Calculated properties

We ran r2SCAN+rVV10 on HgBrCl in P2_1/m and found that its principal component of the electric field gradient at the mercury site is -45.5 ×10²¹ V/m², its asymmetry parameter η of the Hg EFG tensor is 0.02, its modulus of the mercury nuclear quadrupole coupling e²Qq/h is 425 MHz and its max. NQR freq. (Hg) is 213 MHz.
We ran DFT (r2SCAN) on Pt2Cu3Au in P4/mmm and found that its principal component of the electric field gradient at the platinum site is 4.59 ×10²¹ V/m², its asymmetry parameter η of the Pt EFG tensor is 0.00, its principal component of the electric field gradient at the gold site is 7.84 ×10²¹ V/m², its asymmetry parameter η of the Au EFG tensor is 0.00, its modulus of the gold nuclear quadrupole coupling e²Qq/h is 104 MHz and its max. NQR freq. (Au) is 51.9 MHz.
We ran DFT (r2SCAN) on Sr6NiGa in Amm2 and found that its principal component of the electric field gradient at the nickel site is 3.52 ×10²¹ V/m², its asymmetry parameter η of the Ni EFG tensor is 0.07, its modulus of the nickel nuclear quadrupole coupling e²Qq/h is 13.8 MHz, its max. NQR freq. (Ni) is 6.89 MHz, its principal component of the electric field gradient at the gallium site is -6.88 ×10²¹ V/m² and its asymmetry parameter η of the Ga EFG tensor is 0.53.
We ran DFT (r2SCAN) on TaPdAu in Imm2 and found that its principal component of the electric field gradient at the gold site is 5.86 ×10²¹ V/m², its asymmetry parameter η of the Au EFG tensor is 0.26, its modulus of the gold nuclear quadrupole coupling e²Qq/h is 77.5 MHz and its max. NQR freq. (Au) is 39.2 MHz.